dissociative electron attachment to gas-phase BF yielding F⁻ and B by CCSD(T)//ωB97X-D3(BJ) (remark: not checked against measurements) -> thermodynamic threshold (T = 0 K) 4.41 eV